| compound | space group | system | functional | result |
|---|---|---|---|---|
| Ra2GeO4 | I4/mmm | - | r²SCAN+D3(BJ) | theoretical band-gap energy 2.83 eV |
| CuThAsO(100) surface | P4/nmm, #129 | 7.9 Å film | PBEsol | E_surf 1.43 J/m2 |